Q: What does r²SCAN give for CsRbK₂Zn₂O₄ (Amm2, orthorhombic)?
A: The formation energy is -1.40 eV/atom.

Task: estimate the PBEsol result for Hf₂ZrCuN (P4/mmm, tetragonal).
Answer: elastic constant C33 343.3 GPa, elastic constant C44 69.89 GPa, Drude plasma energy (mean over directions) 4.210 eV, Drude plasma energy (in the basal plane) 4.101 eV, Drude plasma energy (along c) 4.420 eV and resistivity times mean free path, ρλ (mean over directions) 13.99 10⁻¹⁶ Ω m²

Q: What does PET-OMAD-S (machine-learned potential) give for Al₂NP (P4̄m2, tetragonal) (under uniaxial strain of -1.6% in the [100] direction)?
A: The volume is 14.7 Å³/atom.

Q: What does r²SCAN give for LaY4LiS8 (I-4)?
A: The volume is 21.1 Å³/atom.

Q: What does PBEsol0+SOC give for Al₂B₃P₄Sb (R3m, rhombohedral)?
A: The computed band gap is 1.53 eV.

Q: What does r²SCAN+rVV10 give for GeSc2Te4 (R-3m) (+1% biaxial strain in the (0001) plane)?
A: The volume is 29.5 Å³/atom.

Task: estimate the PET-MAD-S 1.6 (machine-learned potential) result for CdZn3Se3Te (P3m1).
Answer: lowest optical phonon at the zone centre (negative if imaginary) 33.93 cm⁻¹, mean lattice thermal conductivity at 300 K 7.347 W/(m K), lattice thermal conductivity across the c axis at 300 K 8.057 W/(m K), lattice thermal conductivity along the c axis at 300 K 5.927 W/(m K) and mean lattice thermal conductivity at 300 K with a single isotope of each element 7.606 W/(m K)

Q: What does mTASK give for MnAlF₅ (Immm, orthorhombic)?
A: The largest spin moment on one atom is 4.753 μB.
Experiment gives MnAlF5 (phase not stated) an ordered moment of 4.05 μB (for Mn, 1.2 K).

Task: estimate the PET-MAD-S 1.6 (machine-learned potential) result for In2GaAsPSb (Cm).
Answer: lowest optical phonon at the zone centre (negative if imaginary) 55.03 cm⁻¹

Task: estimate the PET-OMat-S (machine-learned potential) result for TiRh₂Al₃ (P4/mmm, tetragonal) ((001)-plane biaxial strain: -0.75%).
Answer: volume 14.4 Å³/atom

Q: What does PBEsol give for SrCaTi₂O₆ (Imm2, orthorhombic)?
A: The volume is 11.4 Å³/atom.

Task: estimate the PBEsol result for Ni₃Zn₃Al (R3̄m, rhombohedral).
Answer: bulk modulus 145 GPa